1. FeZn (space group P4/mmm), (100) surface: r²SCAN surface energy 1.97 J/m²
2. Co3Nb5 (space group P4/mmm, No. 123): r²SCAN largest atomic moment 1.70 μB, magnetisation 0.48 T, size of the spin polarisation at Fermi level 30 %, lead of parallel spins over the best other order 25 meV per magnetic atom
3. Fe9Hf2Th (space group R-3m, No. 166), (01-12) surface: r²SCAN surface energy 2.36 J/m²
4. RhSr2O5 (space group P212121, No. 19): HSE06 calculated least direct gap 1.27 eV
5. ZrCu2O3 (space group P-1, No. 2): r²SCAN largest atomic moment 0.59 μB, magnetisation 0.00 T, size of the spin polarisation at Fermi level 0.00 %, lead of parallel spins over the best other order -10 meV per magnetic atom
6. Sr5CaRu3H18 (space group P3m1): r²SCAN net moment 0.00 μB per atom
7. TaHf7Mg3Na3N14 (space group R3, No. 146): r²SCAN volume 11.5 Å³ per atom
8. HfInScS5 (space group I41md, No. 109): r2SCAN+rVV10 net moment 0.00 μB per atom
9. WGd6O12 (space group R-3, No. 148): r²SCAN bulk modulus 150 GPa
10. Cu8Fe2O7 (space group C2): the RPA on the spins' coupling (on r2SCAN+U's orbitals) lead of parallel spins by the RPA -248 meV per magnetic atom
11. Ge2MoO7 (space group C2, No. 5): r²SCAN density 4.47 g/cm³, energy above competing phases 128 meV/atom, cohesive energy 5.12 eV/atom
12. Na2OsF7 (space group P63mc): r²SCAN energy of formation -2.44 eV per atom
13. PbRu3Fe2Y12 (space group Immm, No. 71): r²SCAN largest atomic moment 2.17 μB, magnetisation 0.09 T, size of the spin polarisation at Fermi level 15 %, lead of parallel spins over the best other order 19 meV per magnetic atom
14. Sn2Na2Se3 (space group C2/c, No. 15), (11-1) surface: r2SCAN+rVV10 surface energy 0.37 J/m²
15. ZrIn2SrN4 (space group P-3m1, No. 164): r²SCAN energy of formation -0.77 eV per atom
16. Sn3InLiK2Cs2 (space group P1, No. 1): r²SCAN density 3.59 g/cm³, energy above competing phases 35 meV/atom, cohesive energy 2.19 eV/atom